* gas-phase dissociative electron attachment e⁻ + ZrCl2(NMe2)2 → ZrCl(NMe2)2 + Cl⁻: r2SCAN-D4//ωB97X-D3(BJ) (remark: not checked against measurements) thermochemical onset at 0 K 1.63 eV
* W5Si3 in I4/mcm, silicon self-interstitial (Si(i)): DFT (r2SCAN) (remark: this method missed its lab check on diffusion in compounds) basal-plane migration energy 1.45 eV, basal-plane diffusion activation energy Q, E_f + Em, stoichiometric composition at 300 °C 6.88 eV, migration barrier along c 0.10 eV, Ea of diffusion along [001], formation energy included, stoichiometric material at 300 °C 5.53 eV
* clean NiSi(010) (Pnma setting, b the shortest axis), surface Ni atom (bonded to 4 Si, and to C of the adsorbate; level with the adsorbate-free surface's top heavy atom) beside reacted EtCOOH (split into C3H5O (on Ni and Si) and OH (on Si)), at a coverage of 0.89/nm²: RPBE ΔSCF on r2SCAN+rVV10 geometries (remark: its lab check passed, but had no case like this; the thin slab distorts; the surface is metastable, as it has a lower form; its calibration, in a metal, may not carry over; other products may be lower) Ni 2p3/2 binding energy (referenced to the Fermi level, calibrated to one measured line) 852.95 eV
* Si(OEt)4 adsorbed on α-cristobalite SiO2(101) with 4.9 single silanols per nm², molecular adsorption, coverage 0.61 nm⁻²: r2SCAN+rVV10 substrate deformation energy E_def,sub 0.33 eV, adsorbate strain energy (distortion/interaction analysis) 0.17 eV, interaction energy of the deformed adsorbate and surface -1.83 eV, change in nonlocal dispersion energy on adsorption -0.51 eV
* single Ge-for-Co substitution 0.1 Å under the mixed Co–Si termination of CoSi(100): rev-vdW-DF2 z(Ge) − z(top atoms of clean surface) 0.56 angstrom, deviation of the germanium atom from the regular lattice position 0.65 angstrom, shortest Ge–Si distance 2.47 angstrom, shortest Ge–Co distance 2.70 angstrom, net charge on germanium (Bader partitioning) 0.01 e, Δr_max (host atoms) 0.23 angstrom
* Ni2Si in Pnma, silicon self-interstitial (Si(i)): PBEsol + transition-state theory with r2SCAN vibrations (remark: the same calculation in r2SCAN missed its lab check on diffusion in compounds; its lowest form is Si on Ni's site plus Ni interstitial) log10(D_defect,b / cm² s⁻¹) at 300 °C -8.9
* InP in F-43m, S_P at the (111) CTB, ortho-twin, in the +1 charge state: PBEsol on rescaled r2SCAN geometries (VASP) (remark: not checked against measurements; uncertain by about 0.005 eV from the potential step across the fault) dopant segregation energy at the site closest to the fault plane, taken from the side of the polar fault with the lower dopant energy, negative values meaning segregation is favored -0.012 eV
* P + Nb system (two neutral atoms in free space), lowest state identified, spin-unrestricted SCF: scalar-relativistic CCSD(T) (remark: unlike r2SCAN's) difference between the numbers of majority- and minority-spin electrons at 0.25 Å 0.00, difference between the numbers of majority- and minority-spin electrons at 0.3 Å 0.00, difference between the numbers of majority- and minority-spin electrons at 0.35 Å 0.00, difference between the numbers of majority- and minority-spin electrons at 0.4 Å 0.00, difference between the numbers of majority- and minority-spin electrons at 1 Å 0.00
* amorphous In-Ga-Zn-O (In:Ga:Zn = 4:2:3), O atom (bonded to 3 In and 1 Zn at 2.04 to 2.34 Å), pristine, quenched model 4: HSE06 on r2SCAN geometries (remark: such values missed their lab check; a learned potential made the glass) ¹⁷O NMR quadrupolar coupling parameter C_Q -0.68 MHz
* transition state of the gas-phase reaction HfCpCl3 + SiH(OSiH3)3 → Hf(Si(OSiH3)3)Cl3 + CpH, singlet path; second reactant: a molecular model of a hydride; surface modeled: silica: ωB97X-D3(BJ) (remark: another of the model's groups binds in the highest saddle, which may lie too low) r(Hf–C) for the bond being broken 2.63 angstrom, breaking-bond Hf-C MBO 0.95, r(H–Si) for the bond being broken 2.61 angstrom, breaking-bond H-Si MBO 0.00, incipient Hf–Si bond distance 2.71 angstrom, Mayer bond order of the developing hafnium–silicon bond 0.96
* the reaction SiBr2N(CH3)2* → SiBrN(CH3)2* + Br* on Si-terminated NbSi2(10-12): RPBE//rev-vdW-DF2 forward barrier Ea,fwd, referenced to the adsorbed reactant 0.43 eV
* clean Mo(110), tricarbonyl(cycloheptatriene)molybdenum adsorbed on a full inhibitor layer of (dimethylamino)trimethylsilane (bound by SiMe3(NMe2) → SiC5H14N* + ½ H2; 2.0 per nm²), less one molecule per cell,, A = 1.54 nm², P = 10 Pa: transition-state theory on rev-vdW-DF2//r2SCAN+rVV10 (remark: not checked against measurements; the adsorbed molecule has taken so much charge that it has all but reacted; with estimated vibrations) log10 of the equilibrium fractional coverage of the molecular (non-dissociated) precursor state at 250 °C, ignoring its reactions 0.0
* CHCHCHC* dissociation into CHCHC* and CH* on Ru(0001): RPBE//rev-vdW-DF2 forward barrier Ea,fwd, referenced to the adsorbed reactant 0.84 eV
* amorphous In-Ga-Zn-O (In:Ga:Zn = 1:1:2), O atom (neighbours Zn at 1.94 Å (which has 4 O), Zn at 2.10 Å (5 O), In at 2.18 Å (5 O), In at 2.30 Å (6 O)), undefected host, quenched structure no. 3, broadening width 1 eV, energies corrected to reproduce the experimental peak in ZnO: r2SCAN with half a core hole (remark: such values missed their lab check; a learned potential made the glass) rising-edge energy at 0.25 Mb in the O K-edge absorption spectrum 531.27 eV, intensity-weighted mean energy of the O K-edge absorption (528–548 eV) 538.19 eV, X-ray absorption peak energy Ep (O K edge, 1st of 2 peaks) 533.0 eV, absorption peak position E_peak at the O K edge (peak 2 of 2) 538.1 eV
* freestanding (001)-oriented rutile TiO2 (P42/mnm) film 10 cation layers thick, 2 by 2 cell, each surface having taken up 12 H2O for every 84 Å²: r2SCAN+rVV10 (remark: not checked against measurements) in-plane surface stress τ in the direction of the 9.17 Å cell vector (positive in tension) -1.28 N/m, surface stress component perpendicular to the 9.17 Å axis (positive in tension) -1.28 N/m, absolute in-plane shear surface stress parallel to the 9.17 Å cell edge 0.00 N/m
* clean m-ZrO2(-111), Cl atom (bonded to Mo, and to Zr of the surface; one of 2 alike) of intact adsorbed MoO2Cl2, at a coverage of 0.75/nm²: r2SCAN ΔSCF on r2SCAN+rVV10 geometries (remark: not checked against measurements; at best metastable, as a reacted form is lower) Cl 2p3/2 BE shift (reference: Cl attached to Mo in MoO2Cl2 vapor) -2.95 eV, initial-state contribution to the Cl 2p3/2 core-level shift relative to Cl bonded to Mo in gas-phase MoO2Cl2 -1.57 eV, Cl 2p3/2 final-state shift (screening part only) vs. Mo-bonded Cl in MoO2Cl2(g) -1.38 eV
* Cl + SiHCl3 → HCl + SiCl3 (abstraction, gas phase): ωB97X-D3(BJ) length of the reacting Si–H bond in the first reactant 1.47 angstrom, MBO(Si–H) for the reacting bond in the first reactant 0.94, Hirshfeld charge of Si in the first reactant 0.35 e
* gaseous SiO2, name: silicon dioxide: ωB97M-V//ωB97X-D3(BJ) (remark: not checked against measurements) EA_vert 1.49 eV, EA_ad 2.01 eV, vertical electron detachment energy of the anion 2.81 eV
* monoclinic HfO2 in P21/c, gold incorporated on the hafnium sublattice (Au(Hf)), overall spin moment 1 μB when the defect charge is -4, 0 μB when it is -5: DFT (r2SCAN) (remark: it has rearranged away from the named sites; one charge is never the lowest (negative U); an unsure charge correction; the host also self-traps holes; such values missed their lab check) full width at half maximum of the emission band at 0 K for hole capture at charge -5 0.44 eV
* 4H-SiC, cobalt incorporated on the silicon sublattice (Co(Si)), 2b site, CN = 4 (C), d_avg = 1.89 Å: hybrid DFT (HSE06) Co–C nearest-neighbour bond length for charge +1 1.86 angstrom, displacement of Co from the lattice site in charge state +1 0.02 angstrom, Co–C nearest-neighbour bond length for charge 0 1.92 angstrom, displacement of Co from the lattice site in charge state 0 0.03 angstrom, Co–C nearest-neighbour bond length for charge -1 1.98 angstrom, displacement of Co from the lattice site in charge state -1 0.00 angstrom
* adsorbed CH3C(CH2)CH3 on Al/Sc-terminated Al3Sc(111): rev-vdW-DF2 (remark: this method missed its lab check) E_ads (negative if bound) -0.63 eV, formation energy referenced to gas-phase CH4 and H2 2.66 eV
* CH2CHCH* + O* → CHCHCH* + OH* step on the (211) surface of Rh: RPBE//rev-vdW-DF2 (remark: not checked against measurements) reaction energy with each species adsorbed separately -0.23 eV
* surface reaction NH3* + F* → NH2* + HF* on the Si-terminated NiSi2(111) surface: rev-vdW-DF2 (remark: this method missed its lab check; no saddle was found on the path; the top lies below the separated reactants or products) forward barrier on the proposed reaction coordinate, measured from the reactants adsorbed apart from each other 0.99 eV
* combined attack of HF and H3O⁺ on a Si(OSiH3)2F-OSiH3 cluster representing SiO2 with Si–O bond rupture in aqueous medium, 3 extra explicit H2O, [preassociated etchant] = 1 M, associative mechanism: B3LYP-D4/C-PCM (remark: this method missed its lab check) Gibbs free energy increase at 25 °C between the two points that define the ωB97M-V barrier 72.9 kJ mol⁻¹
* TS2 structure for aqueous-phase Si–O scission of SiF3-OSi(OSiH3)3 (a molecular model of SiO2) by the OH⁻ anion, 3 further explicit waters, etchant at 1 mol/L, associative path; at this point: Si-O forms: ωB97M-V/SMD//B3LYP-D4 Wiberg index of the scissile Si–O bond to the leaving group 0.59, partial charge on the central Si from IAO population analysis 1.98 e, partial charge on the leaving oxygen from intrinsic atomic orbital analysis -1.02 e, Wiberg index of the developing Si···O bond 0.07
* loss of one H atom from adsorbed CH3OH to the surface, forming CH3O* and H*, on Si-terminated TaSi2(10-12): harmonic transition-state theory on RPBE//rev-vdW-DF2 (remark: the surface itself rearranges) log10 of the forward rate constant in s⁻¹ at 200 °C 7.7, log10 of the forward rate constant in s⁻¹ at 300 °C 8.7, log10 of the forward rate constant in s⁻¹ at 400 °C 9.4, log10(k_rev/s⁻¹) at 300 °C, per site at unit coverages 0.2, log10 of the reaction probability per gas-surface collision at 300 °C -7.9
* amorphous In-Ga-Zn-O (In:Ga:Zn = 10:1:1), O atom (bonded to 2 In and 1 Ga; 2.80 Å from the defect) at interstitial H (charge -1; as H on metal; nearest metals In at 1.9 Å, In at 2.3 Å, In at 2.9 Å, Ga at 3.1 Å and Ga at 3.4 Å): DFT (r2SCAN) (remark: such values missed their lab check; a learned potential made the glass; usually not the lowest form at this charge) ¹⁷O NMR quadrupolar coupling parameter C_Q 4.11 MHz, asymmetry parameter of the nuclear quadrupole interaction 0.76
* GeH(GeH3)2-H oxidation at the Ge-H bond (Ge cluster model, oxidant: HO2⁻, solvent: water), 4 additional explicit water molecules, 1 M etchant, single-step oxidation: r2SCAN-D4/SMD//B3LYP-D4 (remark: this method missed its lab check; the change with temperature is unreliable; B3LYP-D4 and ωB97M-V disagree, so the saddle may be misplaced; ωB97M-V's barriers for Ge and SiGe are far above those from measured etch rates) decadic logarithm of the Eyring–Polanyi rate per bond in s⁻¹ at 80 °C with etchant at 1 mol dm⁻³ 0.9
* amorphous Al3O3N with one added Cu atom, net charge -1, mean of per-cell minimum-energy sites: DFT (r2SCAN) (remark: a learned potential made the glass) Bader partial charge of copper -0.63 e, spin moment of the whole cell (N↑ − N↓) 0 μB
* coherently strained Au on Pt(110): rev-vdW-DF2 (remark: the same calculation in r2SCAN+rVV10 missed its lab check on wetting) incremental formation energy per atom of layer 1 vs. unstrained bulk metal (negative values indicate wetting) -0.48 eV, energy change per atom on transferring metal from its unstrained bulk to monolayer 2 -0.05 eV, energy change per atom on transferring metal from its unstrained bulk to monolayer 3 -0.05 eV, areal energy cost of depositing the first monolayer from the bulk metal (negative if favorable) -0.70 J/m2, per-atom atomization energy of the first adsorbed monolayer, to free atoms and the bare substrate 3.85 eV, energy per film atom to move the first monolayer from on top of the substrate to just below its top layer 0.65 eV
* Ga2O3 in the amorphous state, O atom (bonded to 3 Ga; 2.50 Å from the defect) (the higher in coupling of 2 such) at interstitial H (charge -1; as H on metal; nearest metals Ga at 1.5 Å, Ga at 1.9 Å, Ga at 2.9 Å, Ga at 3.2 Å and Ga at 3.3 Å): DFT (r2SCAN) (remark: such values missed their lab check; a learned potential made the glass; usually not the lowest form at this charge) ¹⁷O NMR quadrupolar coupling parameter C_Q 6.32 MHz, asymmetry parameter of the nuclear quadrupole interaction 0.16
* MgO in the rock-salt structure with Be occupying 4 of the 16 Mg sites in the cell, one quasi-random supercell, film orientation: (001), biaxial strain: -1%, space group: P1, pseudocubic axes: a ≤ b: r2SCAN+rVV10 (remark: not checked against measurements) a 4.101 angstrom, unit-cell edge length b 4.109 angstrom, cell length c 4.208 angstrom, volume per formula unit 17.71 Å3, largest deviation of α, β or γ from 90° 1.5 degrees